Calculated properties

We ran vdW-DF-cx on a 2D sheet of ordered In₀.₅Ga₀.₅S in P6₃mc (3-layer slab) and found that its m_e* is 0.20 m0.